DFT results

Task: estimate the DFT-PBE result for Li₂AgSb (Cmcm).
Answer: maximum first-shell Sb–neighbour separation r_max 3.135 Å

Q: What does DFT-PBEsol give for TaSb₂VO₁₀ (Amm2) (+1.5% biaxial strain in the (010) plane)?
A: The maximum first-shell Sb–neighbour separation r_max is 2.021 Å and the εzz (z normal to the (010) plane) is -0.362 %.